Mg2ScCu (No. 12), Li atom occupying a Mg lattice site (Li_Mg) (12-fold site), 1 in 16 by DFT-LDA → density of states within about 0.4 eV of the Fermi level 0.703 states/eV per atom
Ir2YO6 (No. 162) by DFT (PBEsol) → density of states within about 0.4 eV of the Fermi level 0.656 states/eV per atom, spin polarisation near the Fermi level -12.81 %, largest spin moment on one atom 0.693 μB
Fe2PtNi (No. 139) by r2SCAN meta-GGA → density of states within about 0.4 eV of the Fermi level 0.592 states/eV per atom, spin polarisation near the Fermi level -58.01 %, largest spin moment on one atom 3.128 μB
AgCu3Al12 (Fmmm), Pd substituting for Cu (next to 4 Ag and 8 Al), 1 in 6 by r2SCAN meta-GGA → density of states within about 0.4 eV of the Fermi level 0.284 states/eV per atom
Zr3AlC2 MAX phase, Pb atom occupying a Zr lattice site (Pb_Zr) (6-fold site), 1 in 18 by r2SCAN+SOC → density of states within about 0.4 eV of the Fermi level 0.321 states/eV per atom
Mn3Rh2Pt (No. 164) by vdW-DF2 → density of states within about 0.4 eV of the Fermi level 0.598 states/eV per atom, spin polarisation near the Fermi level 56.78 %, largest spin moment on one atom 3.769 μB
LaMnNP (No. 129), Y atom occupying a La lattice site (Y_La), 1 in 8 by r2SCAN meta-GGA → density of states within about 0.4 eV of the Fermi level 0.183 states/eV per atom, spin polarisation near the Fermi level 10.03 %, net spin moment of the cell 14.91 μB, largest spin moment on one atom 2.011 μB
BaInAuGe2 (No. 107), neutral missing Ge atom (v_Ge), 25-atom cell by HSEsol → density of states within about 0.4 eV of the Fermi level 0.356 states/eV per atom
MnRu2Sb (Fm-3m), Co substituting for Mn, 1 in 8 by DFT (PBEsol) → density of states within about 0.4 eV of the Fermi level 0.650 states/eV per atom, spin polarisation near the Fermi level 63.66 %, net spin moment of the cell 30.24 μB, largest spin moment on one atom 3.483 μB
CsCl-type LaIn (Pm-3m) by DFT (PBEsol) → density of states within about 0.4 eV of the Fermi level 0.742 states/eV per atom, shear modulus (Hill average) 21.37 GPa, Young's modulus (Hill average) 56.64 GPa, elastic constant C11 64.37 GPa, elastic constant C12 48.93 GPa, elastic constant C44 41.00 GPa
HfPdZn4 (P4/mmm) by r2SCAN meta-GGA → density of states within about 0.4 eV of the Fermi level 0.433 states/eV per atom
Pt2SSe2Te (No. 8), N atom occupying a S lattice site (N_S) (site 1 of 2), 1 in 6 by r2SCAN+D3(BJ) → density of states within about 0.4 eV of the Fermi level 0.198 states/eV per atom
RuIr2Co (I-4m2), Mn substituting for Ir (site 1 of 2), 1 in 16 by r2SCAN meta-GGA → density of states within about 0.4 eV of the Fermi level 1.039 states/eV per atom, spin polarisation near the Fermi level -7.69 %, largest spin moment on one atom 2.980 μB
Mg5In2Ga (No. 12), neutral missing Ga atom (v_Ga), 32-atom cell by DFT-LDA → density of states within about 0.4 eV of the Fermi level 0.384 states/eV per atom
Cu2Ag2Al3 (No. 1) by rev-vdW-DF2 → density of states within about 0.4 eV of the Fermi level 0.303 states/eV per atom
HfPd3 (Pm-3m) by DFT-LDA (remark: doubtful: the average over energy may be far from the value at the Fermi level itself, and can even change the other way) → density of states within about 0.4 eV of the Fermi level 0.650 states/eV per atom
HfPd6Al (No. 123), Ni atom occupying a Pd lattice site (Ni_Pd) (next to 4 Hf and 8 Pd), 1 in 24 by DFT (PBEsol) → density of states within about 0.4 eV of the Fermi level 0.498 states/eV per atom
SnSi3C (No. 8), neutral missing Sn atom (v_Sn) (4-fold site), 30-atom cell by TM → density of states within about 0.4 eV of the Fermi level 0.202 states/eV per atom
Cu5AsSe6 (C2/m) by DFT (PBEsol) → density of states within about 0.4 eV of the Fermi level 0.470 states/eV per atom
Nb5BSi3 (P63/mcm), Al substituting for B, 1 in 4 by DFT (PBEsol) → density of states within about 0.4 eV of the Fermi level 0.459 states/eV per atom
Hf4Se7Te (No. 156), Sb atom occupying a Se lattice site (Sb_Se) (site 6 of 7), 1 in 21 by N12 → density of states within about 0.4 eV of the Fermi level 0.257 states/eV per atom
D03 triiron silicide, Mo atom occupying a Fe lattice site (Mo_Fe) (next to 4 Fe and 4 Si), 4.17% Mo by r2SCAN meta-GGA → density of states within about 0.4 eV of the Fermi level 0.677 states/eV per atom, spin polarisation near the Fermi level -29.49 %, net spin moment of the cell 46.22 μB, largest spin moment on one atom 2.629 μB
Ta2GaC MAX phase (No. 194), In atom occupying a Ga lattice site (In_Ga), 1 in 8 by r2SCAN meta-GGA → density of states within about 0.4 eV of the Fermi level 0.342 states/eV per atom
Hf3ZrO (No. 1) by GAM → density of states within about 0.4 eV of the Fermi level 0.622 states/eV per atom
ZrNi2Si2 (I4/mmm), Sc substituting for Zr, 1 in 5 by DFT (PBEsol) → density of states within about 0.4 eV of the Fermi level 0.614 states/eV per atom
L12 Fe3Ge, Ir atom occupying a Ge lattice site (Ir_Ge), 1 in 8 by r2SCAN meta-GGA → density of states within about 0.4 eV of the Fermi level 0.551 states/eV per atom, spin polarisation near the Fermi level -20.96 %, net spin moment of the cell 62.83 μB, largest spin moment on one atom 2.771 μB
B20 PdAl, Co atom occupying a Pd lattice site (Co_Pd), 1 in 16 by HSE06 hybrid DFT → density of states within about 0.4 eV of the Fermi level 0.278 states/eV per atom
Hg2PoTe (P4/mmm) by DFT (PBEsol) → density of states within about 0.4 eV of the Fermi level 0.525 states/eV per atom, energy of mixing from HgPo and HgTe in the Fm-3m structure 6.460 meV/atom
Ba2P (No. 64) by SOGGA → density of states within about 0.4 eV of the Fermi level 0.706 states/eV per atom
Fe4PdNi5 (No. 47) by WC → density of states within about 0.4 eV of the Fermi level 0.892 states/eV per atom, spin polarisation near the Fermi level -35.40 %, largest spin moment on one atom 2.720 μB
Pt2PdGe (No. 69), Ag atom occupying a Pt lattice site (Ag_Pt) (13-fold site), 1 in 16 by optB88-vdW → density of states within about 0.4 eV of the Fermi level 0.329 states/eV per atom
Hf2NiCu3Ga2 (P3m1) by r2SCAN+rVV10 → density of states within about 0.4 eV of the Fermi level 0.405 states/eV per atom